tetragonal CaPt₂ZnSi in P4/nmm, neutral Pt vacancy (5-fold site), supercell size: 30 atoms by HSE => density of states within about 0.4 eV of the Fermi level 0.404 states/eV per atom
tetragonal Hf₃Fe₂In in P4/mmm, neutral In vacancy, supercell size: 24 atoms by r²SCAN => density of states within about 0.4 eV of the Fermi level 0.636 states/eV per atom
GeSi3C3Sn in P3m1, P substituting for Si (site 2 of 6), 16.7% P by WC => density of states within about 0.4 eV of the Fermi level 0.154 states/eV per atom
Sr2AgGe2 in C2/m by TASK => density of states within about 0.4 eV of the Fermi level 0.332 states/eV per atom
rhombohedral Hf₃ZrC₂N₂ in R3m, neutral Hf vacancy (site 3 of 3), supercell size: 32 atoms by GGA-PBEsol => density of states within about 0.4 eV of the Fermi level 0.177 states/eV per atom
TiHf5C5N in P2/m by GGA-PBEsol => density of states within about 0.4 eV of the Fermi level 0.170 states/eV per atom
Sr3Pd4Sn7 in P-1, neutral Sn vacancy (5-fold site), 28-atom cell by HSE => density of states within about 0.4 eV of the Fermi level 0.368 states/eV per atom
hexagonal Sb2Te in P-3m1 by LDA => density of states within about 0.4 eV of the Fermi level 0.159 states/eV per atom